Calculated properties

- monoclinic sulfur dioxide (SO2) (space group P2_1, No. 4): PBEsol+D3 ΔEf -1.05 eV per atom
- tetragonal Ta4W (space group I4/m, No. 87): r²SCAN average volume per atom 17.6 A^3/atom
- Pt2Pd8MgInGe2 (space group I4/mmm), +2.4% biaxial strain in the (001) plane: BLYP DOS near EF (about ±0.4 eV) 0.523 states/eV per atom
- monoclinic calcium orthovanadate (Ca3V2O8) (space group C2/m, No. 12): r2SCAN+rVV10 theoretical bandgap 3.85 eV; vs expt.: Ca3V2O8 (R3c): optical gap 3.5 eV (fundamental absorption boundary, optical absorption)
- trigonal O6Pd2Zr (space group P-31m, No. 162): GGA-PBEsol G_VRH 86.93 GPa, Young's modulus E in the Hill approximation 229.5 GPa, C11 346.2 GPa, C12 176.2 GPa, C13 174.7 GPa
- tetragonal Fe3RhTa4 (space group P4/mmm, No. 123), [100]–[001] shear strain: +1.5%: CHGNet 0.3.0 (machine-learned potential) strain energy per atom 0.267 meV/atom, shearing stress 0.467 GPa
- A15 AuTa3: PET-MAD-S 1.6 (machine-learned potential) ΔEf -0.04 eV per atom
- D019 MoCo3 (space group P63/mmc), -1% uniaxial strain along [1-100]: PBEsol+DMFT largest paramagnetic-state d-shell local moment at long times 0.244 μB, maximum short-time (τ = 0) d-shell moment 1.763 μB, quasiparticle mass enhancement 1.527
- rhombohedral BiSbSeTe2 (space group R3m, No. 160): rVV10 average volume per atom 33.0 A^3/atom
- H8TiN2F6 (space group P-3m1), at 2 GPa: HSE06+D3 theoretical direct gap Eg,dir 7.226 eV, median photon energy hν for optical transitions 14.91 eV
- V5Cu (space group P4/mmm), on the lattice of Nb5Cu: HSE06 theoretical bandgap 0.00 eV
- monoclinic BrCl3GaNa (space group Cm, No. 8), ε = -3.6% along [010], all other strain components zero: PBE0 theoretical direct gap Eg,dir 6.052 eV